Computed values

crystal & symmetry & measured & method & remark & result \\
\hline
trigonal ScBN$_2$ & P3m1, #156 & - & r²SCAN & - & calculated E$_g$ (direct) 2.363 eV \\
tetragonal hafnium titanate & P-4m2, #115 & HfTiO4 (orthorhombic, Pbcn): optical gap 3.42 eV (film, annealed, indirect allowed transition, XPS Hf:Ti 0.38:0.62, optical absorption) & HSE & - & calculated bandgap energy 3.96 eV \\
hexagonal niobium phosphide & P-6m2, #187 & - & TPSS & doubtful & density of states within about 0.2 eV of the Fermi energy 0.234 states/eV per atom \\
tetragonal InGaScN$_3$ & I4mm, #107 & - & SevenNet-0 (machine-learned potential) & without LO-TO splitting & highest-frequency Γ mode without LO–TO splitting 548 cm-1 \\